Computed values

According to DD-PBE0 on HSE06 geometries, substitutional F on the O site neighboring substitutional Al on the Si site (FO–AlSi) in α-quartz silicon dioxide (space group #154) (q = +1, S = 1/2, approximately C1 symmetry) (remark: HSE06, which gave the structure, may spread the hole too far) has a total aluminum spin population of -0.02 electrons, a total fluorine spin population of 0.00 electrons, a total oxygen spin population of 1.04 electrons and a total silicon spin population of -0.01 electrons.
At the DD-PBE0 on HSE06 geometries level, substitutional C on the Al site (CAl) in alpha-aluminium oxide (space group #167) (q = +2, S = 1/2, approximately C1 symmetry) shows a total aluminum spin population of -0.02 electrons, a total carbon spin population of 0.00 electrons and a total oxygen spin population of 1.02 electrons.
At the HSE06 level, substitutional C on the Al site (CAl) in wurtzite aluminum nitride (space group #186) (q = +2, S = 1/2, approximate Cs symmetry) shows a total aluminum spin population of 0.01 electrons, a total carbon spin population of 0.00 electrons and a total nitrogen spin population of 0.99 electrons.
According to HSE06, an O vacancy defect neighboring substitutional Al on the Hf site (VO–AlHf) in baddeleyite-type hafnium dioxide (charge state +2, total spin 1/2, O site with CN = 3 (avg. O–Hf 2.08 Å), point group ≈ C1) has a total aluminum spin population of -0.01 electrons, a total hafnium spin population of -0.01 electrons and a total oxygen spin population of 1.02 electrons.